Calculated properties

formula, space group, system, theory, remark, result
intermetallic FePd₂Ni₅(100) surface, "I4/mmm, No. 139", thickness t = 7.3 Å, DFT-PBEsol, -, E_vac − E_F 4.97 eV
intermetallic Ta₃W₅, "Im3̄m, No. 229", -, rev-vdW-DF2, doubtful: it includes the strain energy of another functional's geometry, ΔE_mix vs. Im3̄m W and Im3̄m Ta -101.8 meV per atom
Hg₃CdGe₂Te₈, "C2, No. 5", -, DFT-r2SCAN, -, ΔE_f -0.18 eV atom⁻¹
intermetallic VRu₃(111) surface, "Pm3̄m, No. 221", thickness t = 13.0 Å, vdW-DF-cx, doubtful: it includes the strain energy of another functional's geometry, surface energy γ 2.74 J/m2